Computed values

* NaLi2Rh3S6 (R-3): DFT-HSE06 length of lattice vector a 6.159 angstrom, c-axis length 17.98 angstrom, calculated density 4.537 g/cm^3, average nearest-neighbor distance 2.455 angstrom
* AsTeCl, sheet: DFT-r2SCAN (remark: doubtful) valence band maximum below the vacuum level 5.55 eV
* Ti3Te4 (C2/m): DFT-PBEsol volume 22.8 Å³ per atom
* CrFe3PtNi (Pmm2), at 2.5 GPa: GAM (remark: doubtful) density of states N(E) averaged over approximately EF ± 0.2 eV 0.677 states/eV per atom, spin polarization around the Fermi energy -20.33 %, largest local magnetic moment (spin contribution) 2.915 μ_B
* Ag8Ta (I4/mmm), +1.6% biaxial strain in the (001) plane: DFT-HSE06 density of states N(E) averaged over approximately EF ± 0.2 eV 0.516 states/eV per atom
* Hf4Si2CO (P-3m1): DFT-HSE06 E_f -1.06 eV atom⁻¹
* MnAu3Ga (P21/m), no spin: DFT-r2SCAN (remark: doubtful: it includes the strain energy of another functional's geometry) ΔE vs. FM start 2816 meV per Mn atom
* InZr6Hf (Cmmm), Cmmm order: PET-OMat-S (machine-learned potential) polycrystalline transverse sound velocity 2.059 km s⁻¹, Debye characteristic temperature from elastic data 242.0 K
* Sn2HfTe6 (C2/m): rev-vdW-DF2 E_f -0.32 eV atom⁻¹
* Ga6Al2Hf (P6/mmm): DFT-r2SCAN volume 17.0 Å³ per atom
* NbW3 (Cmcm): MS-B86bl (remark: doubtful) density of states N(E) averaged over approximately EF ± 0.2 eV 0.345 states/eV per atom
* Sn6AgNi (P3): DFT (LDA) (remark: doubtful: it includes the strain energy of another functional's geometry) energy per atom referenced to the R-3 atomic arrangement 10.10 meV per atom